Calculated properties

crystal; symmetry; case; method; result
XeC2O4F2; C2/m; pressure: 1.5 GPa; RS-DDH; computed lowest direct bandgap 6.999 eV
C10H4N2S2; P21/c; -; r2SCAN+D4; effective mass of electrons 2.56 m₀